Calculated properties

Crystal, Symmetry, System, measured, Functional, Remark, Calculated band gap [eV]
D03 triiron aluminide, -, under biaxial strain of +2% in the (111) plane, "unstrained Fe3Al (Fm-3m): band gap 0 eV (metallic, no gap)", GGA-PBEsol, -, 0.00
PtTi, C2/m, -, -, HISS, -, 0.00
tin platinum selenide (Sn2PtSe6), C2/m, under biaxial strain of +2% in the (001) plane, -, r2SCAN+rVV10, -, 0.58
intermetallic Au7Cu, Fmmm, -, -, HSE06 hybrid DFT, -, 0.00
IrFeLaAsP, C222, -, -, GGA-PBEsol, -, 0.00
C4H5N3O5, P-1, -1.5% biaxial strain in the (001) plane, -, DSH, -, 5.51
Sn2Au2Ag2SrBaSe8, P2, under biaxial strain of -2% in the (001) plane, -, GGA-PBEsol, doubtful: the gap is so narrow that the bands may be crossed or inverted, 0.12
zinc iridium bromide (ZnIrBr6), P-3, -, -, HSE06 hybrid DFT, -, 0.00
C13H16Ru, P-1, at 8 GPa, -, HSE06+D3(BJ), -, 4.19
intermetallic Mo6IrRh, Pm-3, -, -, HISS+SOC, -, 0.00
barium zirconium phosphide (BaZrP2), R-3m, -, -, HSE06 hybrid DFT, -, 0.00
Sc3FeGa3Ge2, P-62m, +1% biaxial strain in the (10-10) plane, -, GGA-PBEsol, -, 0.00
PdPtB, Pmn21, -, -, DFT-LDA, -, 0.00
palladium silver selenide (Pd5AgSe), P4/mmm, -, -, r2SCAN+rVV10, -, 0.00
intermetallic Zr8FeCoZn2, I4/mmm, -, -, HSE06 hybrid DFT, -, 0.00
barium strontium zirconium oxide (BaSrZr2O6), R3m, -, -, MS0, -, 3.88
barium strontium cobalt oxide (BaSrCo4O8), P-31m, using the BaSrFe4O8 cell parameters, -, HSE06 hybrid DFT, -, 2.02
intermetallic Ta2Co, I4/mcm, -, "band gap 0 eV (C16, a metal, no gap)", HSE06 hybrid DFT, -, 0.00
intermetallic AgAl4, R-3m, under uniaxial strain of -2.4% in the [1-100] direction, -, HSE06 hybrid DFT, -, 0.00
WCo4Rh4, Cm, -1% biaxial strain in the (100) plane, -, HSE12, -, 0.00
C8H6N2O2S4, P-1, -, -, r2SCANh, -, 1.80
tin lead oxide (Sn3PbO8), Pm, under biaxial strain of -1% in the (001) plane, -, CAM-B3LYP, -, 4.77
iron silver zinc oxide (FeAg2ZnO4), P2/m, "spiral magnetic structure, 120° turn angle", -, GGA-PBEsol, -, 0.00
europium oxyiodide, P4/nmm, -, -, HSE06+D3(BJ), doubtful, 1.17
molybdenum mononitride, P63/mmc, under uniaxial strain of +1.6% in the [1-100] direction, "unstrained MoN (hexagonal, ordered, P63mc): band gap 0 eV (a metal, no gap)", HSE06 hybrid DFT, -, 0.00
intermetallic Y6PdIn2, P-62m, -, -, mTASK, -, 0.00
intermetallic CoPd4Zn, P4/mmm, 12 GPa, -, HSE06 hybrid DFT, -, 0.00
cadmium zinc hafnium selenide (CdZnHfSe4), I-4, -, -, r2SCAN meta-GGA, -, 2.19
calcium iron nitride (CaFeN3), Cmcm, -, -, DFT-LDA, -, 0.00
WCr2PtC, P4/mmm, +1% biaxial strain in the (001) plane, -, HISS, -, 0.00
carbon disulfide, P42/mnm, -, -, M08-SO, -, 6.18
GaBN2, P-6m2, -, -, PBEsol+D3+SOC, -, 1.57